Simulation summary

We ran DFT-r2SCAN on a (20-1)-oriented surface of Sr2Ru2Ge2N in C2/m, No. 12 (top layer Ge, then Ru) and found that its outward relaxation of surface Ge atoms relative to the slab center is 0.19 angstrom.
We ran DFT-r2SCAN on a (001)-oriented surface of CeCoGa in C2/m, No. 12 (top layer Ce, then CoGa) and found that its vacuum work function is 2.51 eV.
When the point defect Al(Sn) in strontium stannate (SrSnO3) in Cmcm, No. 63 (defect formation energy minimized over growth conditions) is calculated with r2SCAN with HSE06 band edges (remark: further charges may be stable), the formation energy with the Fermi level at midgap is 1.71 eV.
When the point defect N(S) in niobium trisulfide-I in P-1, No. 2 (atomic position 2i: 0.04, 0.13, 0.84) is calculated with r2SCAN+rVV10 with HSE06 band edges, the full width at half maximum of the emission band at room temperature for hole capture at charge -1 is 0.31 eV.
When Cu vacancy in Sr9Cu2Zn4O14 in C2/m is calculated with r2SCAN with HSE06 band edges, the (0/1+) thermodynamic transition level above the valence band edge is 0.80 eV, the (0/1+) thermodynamic transition level below the conduction band edge is 2.83 eV, the (1-/0) thermodynamic transition level above the valence band edge is 0.91 eV and the (1-/0) thermodynamic transition level below the conduction band edge is 2.72 eV.
We ran DFT-r2SCAN on the (10-11) surface of C14 HfFe2 in P63/mmc (ending in Hf over 2 Fe) and found that its vacuum work function is 3.86 eV.
When the point defect Te(i) in BaCa5Te6 in C2/m, No. 12 (defect formation energy minimized over growth conditions) is calculated with r2SCAN+rVV10 with HSE06 band edges, the formation energy E_f of the defect with charge +2 for a Fermi level at the top of the valence band is 1.96 eV, the formation energy E_f of the defect with charge +1 for a Fermi level at the top of the valence band is 1.61 eV, the formation energy E_f of the defect with charge 0 for a Fermi level at the top of the valence band is 1.80 eV, the formation energy E_f of the defect with charge -1 for a Fermi level at the top of the valence band is 4.14 eV and the formation energy E_f of the defect with charge -2 for a Fermi level at the top of the valence band is 6.47 eV.
We ran r2SCAN+U on a (11-20)-oriented surface of LiMnFeF6 in P321, No. 150 (top layer half a layer of F, then Li2F2, from the bulk band edges) and found that its ionization potential (IP) is 7.41 eV.
We ran DFT-HSE06 on the point defect V(Sb) in SrCuSb in P63/mmc, No. 194 (remark: further charges may be stable) and found that its (0/1+) thermodynamic transition level above the valence band edge is 0.37 eV and its (0/1+) thermodynamic transition level below the conduction band edge is 0.03 eV.
We ran DFT-HSE06 on a (10-1)-oriented surface of CaCo3(P2O7)2 in P21/c, No. 14 (top layer half a layer of O, then Co, O (out of PO), O, P (out of PO), half a layer of O and O, from the bulk band edges) and found that its electron affinity χ is 2.98 eV.
We ran DFT-r2SCAN on a random alloy of Sn0.75Pt0.25O2 in P42/mnm, No. 136 and found that its heat of formation is -1.55 eV per atom.
We ran DFT-r2SCAN on a (101)-oriented surface of vlodavetsite (Ca2Al(SO4)2ClF2·4H2O) (top layer half a layer of Cl, then H, from the bulk band edges) and found that its ionization potential (IP) is 7.79 eV.
We ran DFT-r2SCAN on the (011) surface of Sr2SiO4 in Fddd (ending in Sr over O, from the bulk band edges) and found that its electron affinity χ is 1.03 eV.
We ran r2SCAN with HSE06 band edges on the point defect Ga(N) in wurtzite gallium(III) nitride in P63mc, No. 186 (remark: further charges may be stable) and found that its emission FWHM at room temperature for electron capture in charge state +2 is 0.58 eV.
When the point defect C(N) in Zn3WN4 in Pmn21, No. 31 (Wyckoff position 4b at (0.24, 0.67, 0.62)) is calculated with r2SCAN with HSE06 band edges (remark: further charges may be stable), the (1-/0) thermodynamic transition level above the valence band edge is 1.06 eV and the (1-/0) thermodynamic transition level below the conduction band edge is 2.78 eV.
When a (101)-oriented surface of TiGeO4 in I-4m2, No. 119 (top layer O, then Ti, from the bulk band edges) is calculated with DFT-r2SCAN, the electron affinity χ is 4.55 eV.